Simulation summary

- PdAuAg₂Sn₆ in #3, uniaxially strained by +1.6% along [100]: PET-OMat-S (machine-learned potential) (remark: doubtful: it relaxed to a cell whose proportions differ from the given one's by over 8%) E_strained − E_unstrained 0.393 meV atom⁻¹, applied uniaxial stress (σ > 0 for tension) 0.363 GPa